{"formula": "a 6-atom Re cluster on bare α-Al2O3(0001)", "case": "lowest heaped or upright form", "xc": "r2SCAN+rVV10", "smallest Re-Re separation within the cluster [Å]": 2.39, "shortest interatomic distance to O in the surface [Å]": 2.17, "Bader net charge on the supported cluster (positive = electron-deficient) [e]": 0.04, "Hirshfeld-partitioned net spin moment on the supported cluster [μB]": 2.1, "E_adh (vs. isolated cluster at its as-adsorbed geometry, positive if bound) [eV]": 6.55}
{"formula": "cluster of 6 Re atoms on W(110)", "case": "lowest-energy 3D or upright configuration", "xc": "r2SCAN+rVV10", "smallest Re-Re separation within the cluster [Å]": 2.45, "shortest interatomic distance to W in the surface [Å]": 2.40, "Bader net charge on the supported cluster (positive = electron-deficient) [e]": -1.58, "Hirshfeld-partitioned net spin moment on the supported cluster [μB]": 0.0, "E_adh (vs. isolated cluster at its as-adsorbed geometry, positive if bound) [eV]": 23.47}
{"formula": "a 3-atom Re cluster on graphene", "case": "lowest flat-lying form", "xc": "r2SCAN+rVV10", "remark": "the flat form isn't level", "smallest Re-Re separation within the cluster [Å]": 2.21, "shortest interatomic distance to C in the surface [Å]": 2.17, "Bader net charge on the supported cluster (positive = electron-deficient) [e]": 0.93, "Hirshfeld-partitioned net spin moment on the supported cluster [μB]": 1.6, "E_adh (vs. isolated cluster at its as-adsorbed geometry, positive if bound) [eV]": 1.85}